Computed values

Crystal; Symmetry; Case; measured; Theory; Remark; Result
MgHfSb; P4/nmm; -; -; PET-OMAD-S (machine-learned potential); -; volume 22.4 Å³/atom
sodium bismuth sulfide; R3m; -; -; PET-OMAD-S (machine-learned potential); -; "shear modulus (Hill average) 16.65 GPa; Young's modulus (Hill average) 43.88 GPa; elastic constant C11 78.33 GPa; elastic constant C12 25.62 GPa; elastic constant C13 19.72 GPa; elastic constant C33 74.15 GPa"
BaSr2ZrAl2O9; P-3m1; +0.5% biaxial strain in the (0001) plane; -; PET-OMat-S (machine-learned potential); without LO-TO splitting; highest zone-center phonon frequency 739 cm-1
Li3ScBi2; P-3m1; -; -; PET-OMat-S (machine-learned potential); -; formation energy -0.56 eV/atom
AuAg2Zn; I-4m2; -; -; optB86b-vdW; -; formation energy -0.09 eV/atom
LaYC4; Cmmm; -; -; HISS+SOC; -; calculated band gap 0.00 eV
AlGa3N3As; Cm; -; -; AM05; -; density of states within about 0.4 eV of the Fermi level 0.063 states/eV per atom
LiNbO3-type magnesium titanate; -; -; -; SG4; -; hole mass (harmonic mean over directions) 1.905 m_e
CuGeAsS; R3m; -; -; DFT-PBEsol; -; formation energy -0.22 eV/atom
ScTiFe2Re2; Imm2; -; -; DFT-PBEsol; doubtful: the cell and its end members may not have kept one structure; energy of mixing from ScTiFe4 and ScTiRe4 in the F-43m structure 26.34 meV/atom
VGa; Cmcm; -; -; vdW-DF3-opt2; without LO-TO splitting; highest zone-center phonon frequency 312 cm-1
TiZrSnC; P63mc; at the lattice parameters of ScZrSnC; -; PBEsol+DMFT; -; calculated band gap 0.00 eV
ordered Ba0.5Sr0.5AlGaO4; P-3; under biaxial strain of +0.5% in the (0001) plane; -; DFT-r2SCAN; -; "lattice constant a 5.350 Å; lattice constant c 7.984 Å; density 4.584 g/cm³; mean distance to the nearest neighbour 1.911 Å; shortest distance from O to its first shell of neighbours 1.741 Å; longest distance from O to its first shell of neighbours 1.846 Å"
chromium phosphide; Cmcm; -; CrP (Pnma): formation enthalpy -106.7 kJ/mol (298 K, relative to red phosphorus); TM; -; formation energy -0.35 eV/atom
Nb5Cr; Cmmm; at a pressure of 10 GPa; -; PET-OMat-S (machine-learned potential); -; lowest optical phonon at the zone centre (negative if imaginary) 126.7 cm⁻¹
SrZnP; C2/m; -; -; DFT (LDA); -; volume 22.1 Å³/atom
Sb2OSSe; C2/m; -; -; HSE06+D3(BJ); -; bulk modulus 37 GPa
ordered Ba0.75Sr0.25IBr; Pm; -; -; DFT-PBEsol; -; "hole mass (harmonic mean over directions) 0.776 m_e; shear modulus (Hill average) 13.37 GPa; Young's modulus (Hill average) 34.89 GPa; highest zone-centre vibration of the computed cell 127.3 cm⁻¹; energy of mixing from BaIBr and SrIBr in the Pnma structure 3.059 meV/atom; Poisson's ratio (Hill average) 0.304"
sodium tetrafluorobromate; I-4; -; -; RPA@r2SCAN; doubtful: it includes the strain energy of another functional's geometry; formation energy -1.53 eV/atom
LaRuZnB2; I-4m2; -; -; DFT-HSE06; without LO-TO splitting; highest zone-center phonon frequency 511 cm-1
KGaS3; Cmc21; -; -; BEEF-vdW; -; mean electron effective mass 0.49 m_e
ZnYGaSn; Pmmm; -; -; DFT-PBEsol; doubtful; mean Fermi velocity 6.523 10⁵ m/s
Sr2ThLi2S5; C2/m; -; -; DFT-HSE06; -; "density 4.169 g/cm³; mean distance to the nearest neighbour 2.648 Å; lattice constant a 13.45 Å; lattice constant b 4.065 Å; lattice constant c 9.936 Å; β of the conventional cell 121.5 °"
MgGeP2O8; C2/m; -; -; DFT-r2SCAN; -; volume 10.4 Å³/atom